DFT results

[r2SCAN+rVV10] TaAg3Se4 [P-43m, #215]: density ρ = 5.85 g/cc, formation energy ΔEcp relative to the most competing phases = 11 meV per atom, cohesion energy = 4.01 eV atom⁻¹